rhombohedral HgSnCO [R3m] (under +5.4% shear between [1-100] and [0001]) was studied in DFT (PBE) (remark: doubtful), where its distance from mercury to the furthest atom in its first coordination sphere equals 2.591 Å. Within DFT (PBE), monoclinic Pb6HgZnSe8 [P2/m] (+1.2% (001) biaxial strain) is found to have a distance from mercury to the furthest atom in its first coordination sphere of 2.526 Å and a strain along the (001) plane normal of -0.729 %.